DFT results

With r2SCAN+rVV10, we obtain for P-4m2 AlGaAs2(100) [zincblende (110)] on Ibam Ba2ZnAs2(010) a work of interfacial separation of 0.58 J/m², a closest atomic contact across the interface of 2.56 Å and an interfacial dipole energy of 1.68 eV.

Calculations on a film of TaO₂(100) (P4₂/mnm) on MgO(100) (Fm-3m) with r2SCAN+rVV10 (remark: this method failed a lab check: work of separation) yield a work of interfacial separation of 1.43 J/m².